When Ge2BiSbS5 in Cm is calculated with r²SCAN, the volume per atom is 24.7 Å^3/atom.
When a sheet of 3R-MoS2 in R3m (2 layers) is calculated with rev-vdW-DF2 (remark: doubtful), the E_vac − E_CBM is 4.33 eV. When MoS2 (P63/mmc) is measured, the electron affinity is 4 eV.
When S substituting for N (next to 3 In and 3 Sc) in Sc3InN4 in R-3m (1 in 16) is calculated with SevenNet-l3i5 (machine-learned potential), the ΔE_sub is 0.85 eV.
We ran PBE+SOC on F substituting for C (next to 4 Mo and 2 W) in WMoC in Pnc2 (25% F) and found that its N(E) within ~0.4 eV of EF is 0.641 states/eV per atom.
We ran HSE on a two-dimensional crystal of GeBi2Te4 in R-3m (layer count 2) and found that its IP is 5.24 eV.
When PdCd3 in Pm-3m is calculated with vdW-DF-cx, the N(E) within ~0.4 eV of EF is 0.320 states/eV per atom.
When Ge2Si in Pmn21 is calculated with optB88-vdW, the computed largest eigenvalue gap in the neighborhood of the Fermi level is 0.543 eV and the computed HOMO-LUMO energy gap ΔEHL is 0.543 eV.
When the (010) surface plane of Li2TiO3 (lithium metatitanate) in Immm (3.9 Å thick film) is calculated with MACE-MPA-0 (machine-learned potential), the specific surface energy is 0.49 J m⁻².
When the (100) surface plane of YCuAs2 in P4/nmm (3.9 Å thick film) is calculated with GGA-PBEsol, the WF is 4.35 eV.
We ran GGA-PBEsol on ordered PbTe0.5S0.5 in P4/mmm and found that its computed E_gap is 0.00 eV.
We ran GGA-PBE on NbNO in I41md and found that its lattice constant a is 3.928 angstrom, its lattice constant c is 10.34 angstrom, its mass density is 5.116 g/cm³, its average distance from each atom to its closest neighbor is 1.935 angstrom and its shortest interatomic contact is 1.918 angstrom.
When the (0001) surface plane of 4H diamond (carbon) in P63/mmc (4.1 Å film with H-terminated surfaces) is calculated with r²SCAN, the surface energy referenced to the bulk and molecular H2 is -1.001 J m⁻².
When the (100) surface plane of TaSiAs in P4/nmm (7.0 Å thick film) is calculated with r²SCAN, the specific surface energy is 2.03 J m⁻².
We ran LDA on a sheet of SnPb3O4 in I4mm (1 layer) (remark: doubtful) and found that its IP is 4.50 eV.
We ran optB86b-vdW on the (11-20) surface plane of CaGaGeH in P3m1 (10.4 Å thick film) (remark: doubtful: it includes the strain energy of another functional's geometry) and found that its specific surface energy is 0.95 J m⁻².
When the (100) surface plane of CsAg3S2 in C2/m (14.6 Å thick film) is calculated with GGA-PBEsol, the computed E_gap is 0.46 eV.